{"formula": "MoCrGa2O6", "sg": "C2/c", "case": "(001)-oriented surface, outermost layer 3 O, subsurface Ga, from the bulk band edges", "xc": "HSE06 hybrid DFT", "E_vac − E_CBM [eV]": 2.77}
{"formula": "Ga2Ag2Te3S", "sg": "C2", "case": "(11-1)-oriented surface, outermost layer Ag, subsurface Te, from the bulk band edges", "xc": "r2SCAN+rVV10", "E_vac − E_CBM [eV]": 4.33}
{"formula": "Y2Si2O7 (YDS)", "sg": "Pnma", "case": "(100)-oriented surface, outermost layer 2 O, subsurface Si, from the bulk band edges", "xc": "r2SCAN meta-GGA", "E_vac − E_CBM [eV]": 2.38}
{"formula": "SnMnCs2Te4", "sg": "Fddd", "case": "(010)-oriented surface, outermost layer 2 Te, subsurface Cs2MnSn, from the bulk band edges", "xc": "HSE06 hybrid DFT", "E_vac − E_CBM [eV]": 3.77}
{"formula": "K3AsS4 (potassium thioarsenate)", "sg": "Pnma", "case": "(001)-oriented surface, outermost layer half a plane of S, subsurface 2 K, KS, 2 S, As, As, 2 S, KS, 2 K and 2 S, from the bulk band edges", "xc": "HSE06 hybrid DFT", "E_vac − E_CBM [eV]": 1.87}
{"formula": "SrMgB2O5", "sg": "P21/c", "case": "(001) surface, ending in O over Sr, from the bulk band edges", "xc": "HSE06 hybrid DFT", "E_vac − E_CBM [eV]": 0.38}
{"formula": "Nb2Ba5O10", "sg": "Cmc2_1", "case": "(110)-oriented surface, outermost layer half a plane of Ba4O2, subsurface O, from the bulk band edges", "xc": "HSE06 hybrid DFT", "E_vac − E_CBM [eV]": 0.67}
{"formula": "Ta2Ca4O9", "sg": "P2_1/c", "case": "(10-2)-oriented surface, outermost layer CaO, subsurface Ca2O, from the bulk band edges", "xc": "r2SCAN meta-GGA", "E_vac − E_CBM [eV]": 0.72}